We ran r²SCAN on the (100) surface of Cd2OSe in Pnma (9.0 Å film) and found that its EA is 4.6 eV.
We ran HSE12 on the (100) surface of MgIrGe in P4/nmm (12.2 Å film) (remark: doubtful: the k-mesh, or the interpolation on it, may be too coarse) and found that its electron work function is 4.4 eV.
When the Zr3Ti2N5 (010) surface in Immm (8.9 Å slab) is calculated with r²SCAN, the surface formation energy is 1.5 J/m².
We ran HSEsol on a (110) film of Mg2Sc3Ni2 (about 11 Å thick (on the ordered crystal's own axes), with In for the outermost Mg) and found that its net magnetic moment μ is 0.0 μ_B/atom.
When a neutral Hf vacancy in Li2HfTeO6 in R3 (70-site supercell) is calculated with PBEsol, the total magnetization of the cell is 4 μ_B and the maximum site-projected spin moment is 0.493 μ_B.
When the Y2Ni3 (110) surface in Cmce (4.4 Å slab) is calculated with LDA (remark: doubtful: it includes the strain energy of another functional's geometry), the surface formation energy is 1.8 J/m².
When B8 MgTe is calculated with HSE06, the calculated E_gap is 1.5 eV. In experiments on MgTe (phase not stated), the band gap is 3.49 eV.
We ran r2SCAN+D3(BJ) on Sb substituting for Te (4-fold site) in TaTe2Br2 in C2/m (1 in 16) and found that its lattice parameter along the a axis is 6.765 Å, its cell parameter along the b axis is 12.38 Å, its lattice parameter c is 7.458 Å, its mean dopant–neighbour distance over the 4 closest atoms is 2.857 Å and its relative change in volume per atom is 0.042 %.